Computed values

NbOI2-structured monolayer NbOCl2, uniform polarization reversal at fixed lattice, s is the path length over all atoms
functional: r²SCAN+rVV10
remark: not checked against measurements
polar displacement of the metals along the metal-oxygen chain axis at s = 0.04 Å: 0.11 Å
polar displacement of the metals along the metal-oxygen chain axis at s = 0.09 Å: 0.08 Å
polar displacement of the metals along the metal-oxygen chain axis at s = 0.14 Å: 0.05 Å
polar displacement of the metals along the metal-oxygen chain axis at s = 0.2 Å: 0.02 Å
polar displacement of the metals along the metal-oxygen chain axis at s = 0.26 Å: 0.00 Å

an NbOI2-type monolayer of NbOBr2, at -2% strain along the halogen-bridged axis with the other axis held, uniform polarization reversal at fixed lattice, s is the path length over all atoms
functional: r²SCAN+rVV10
remark: not checked against measurements
polar displacement of the metals along the metal-oxygen chain axis at s = 0.04 Å: 0.10 Å
polar displacement of the metals along the metal-oxygen chain axis at s = 0.09 Å: 0.08 Å
polar displacement of the metals along the metal-oxygen chain axis at s = 0.14 Å: 0.05 Å
polar displacement of the metals along the metal-oxygen chain axis at s = 0.2 Å: 0.01 Å
polar displacement of the metals along the metal-oxygen chain axis at s = 0.25 Å: 0.00 Å